DFT results

According to LDA, NiRh3Al6 in No. 38 (remark: doubtful: it includes the strain energy of another functional's geometry) has a mixing energy relative to Ni2Al3 and Rh2Al3 in the I4/mmm structure of 7.517 meV/atom.

At the mBEEF level, Sr2Cd3O5 in No. 71 (remark: doubtful: it includes the strain energy of another functional's geometry) shows an E_form of -1.79 eV per atom.

According to HSE06, KRbCrH5 in No. 47 (remark: not the ground state) has an average distance d_avg from K to the 10 nearest atoms of 2.843 Å.

According to PBEsol, Li2InGaS4 in No. 82 has a lowest optical-branch frequency at the BZ center (negative for an imaginary mode) of 94.92 1/cm, a mean electronic dielectric constant ε∞ of 5.091, a direction-averaged n(0) of 2.256 and a birefringence n∥ − n⊥ relative to the optic axis of 0.073.

At the LAK level, W3Te4S2 in No. 1 (remark: doubtful: it includes the strain energy of another functional's geometry) shows an E_form of -0.25 eV per atom.

At the PBEsol level, CdRhPdZn in No. 216 shows an E_form of -0.32 eV per atom.

At the PET-MAD-S 1.6 (machine-learned potential) level, Cs2NaAlCl6 in No. 225 shows a κl,avg (300 K) of 0.967 W/(m K) and an average lattice thermal conductivity of the isotopically pure crystal at 300 K of 0.968 W/(m K).

According to HISS+SOC, Zn4SSe2Te in P-4m2 has a calculated Eg^dir of 2.284 eV and a hole effective mass (harmonic mean over directions) of 0.321 m_e.